DFT results

rock salt ZrC (Fm3̄m), single copper impurity atom | r2SCAN | relaxation volume of the Cu solute: 9.8 Å³ | ΔH_sol(saturation) − ΔH_sol(elemental reference): 0.03 eV